Computed values

| formula | system | functional | remark | result |
|---|---|---|---|---|
| MoO2I2* + H* → MoO2I* + HI* on Mo(321) predosed to 10.8 H per nm² | lateral cell area: 1.11 nm² | harmonic transition-state theory on RPBE//rev-vdW-DF2 | the layer rearranges into a higher form than its reference, and a lower one may exist; it may split as it lands; the path's real top is probably higher; only an estimate, as no saddle converged; may be too fast, as any rise to the separated fragments isn't counted | log₁₀(k1/s⁻¹), forward step, per site with θ = 1 for each adsorbed reactant, T = 200 °C -7.5; log₁₀(k1/s⁻¹), forward step, per site with θ = 1 for each adsorbed reactant, T = 300 °C -3.8; log₁₀(k1/s⁻¹), forward step, per site with θ = 1 for each adsorbed reactant, T = 400 °C -1.1 |
| HCOOH(a) → HCOO(a) + H(a) on Ru(0001) precovered with 1.3 2,4-dimethylpentadienyl/nm² | 1.59 nm² cell, dmpd: 2,4-dimethylpentadienyl | harmonic transition-state theory on optB88-vdW//rev-vdW-DF2 | the same calculation in rev-vdW-DF2 missed its lab check on clean surfaces' barriers | log10 of the forward rate constant in s⁻¹ at 200 °C 12.6; log10 of the forward rate constant in s⁻¹ at 300 °C 12.7; log10 of the forward rate constant in s⁻¹ at 400 °C 12.8; common logarithm of the rate constant of the back reaction in s⁻¹ per site, at 300 °C and unit coverages 3.1 |
| the reaction Rh(MeCp)(chd)* → Rh(chd)* + (MeCp)* on Rh(211) precovered with 7.9 O per nm² | 1.78 nm² cell, chd: 1,3-cyclohexadiene | harmonic transition-state theory on RPBE//rev-vdW-DF2 | the layer rearranges into a higher form than its reference, and a lower one may exist; an adsorbate's ring lies on the surface, and has nearly left its metal; may be too fast, as any rise to the separated fragments isn't counted; the reactant is unbound in this method, so this means little | log10 of the forward rate constant in s⁻¹ at 200 °C 12.8; log10 of the forward rate constant in s⁻¹ at 300 °C 12.9; log10 of the forward rate constant in s⁻¹ at 400 °C 13.0 |